Simulation summary

Compound; Symmetry; Method; Result
SrNi2Ge; P63/mmc; r2SCAN+rVV10; "highest plasma frequency of any direction 6.28 eV; difference between the highest and the lowest plasma frequency 4.85 eV"
tetragonal Ca4Tl3H2; I4/mmm, no. 139; r2SCAN+rVV10; "highest plasma frequency of any direction 5.90 eV; difference between the highest and the lowest plasma frequency 4.47 eV"
tetragonal YZn6Ga2; P4/mmm, no. 123; r2SCAN+rVV10; "highest plasma frequency of any direction 5.94 eV; difference between the highest and the lowest plasma frequency 0.14 eV"
tetragonal KIr2As2; I4/mmm, no. 139; r2SCAN+rVV10; "highest plasma frequency of any direction 4.06 eV; difference between the highest and the lowest plasma frequency 2.24 eV"
hexagonal Lu2SnC; P63/mmc, no. 194; r2SCAN+rVV10; "highest plasma frequency of any direction 5.69 eV; difference between the highest and the lowest plasma frequency 4.39 eV"
CdI2-type RhTe2; -; r2SCAN+rVV10; "highest plasma frequency of any direction 5.78 eV; mean plasma frequency within the layers 5.78 eV"
tetragonal ScZn12; I4/mmm, no. 139; r2SCAN+rVV10; "highest plasma frequency of any direction 7.01 eV; difference between the highest and the lowest plasma frequency 1.93 eV"
tetragonal HoZrSb; I4/mmm, no. 139; r2SCAN+rVV10; "highest plasma frequency of any direction 3.59 eV; difference between the highest and the lowest plasma frequency 0.89 eV"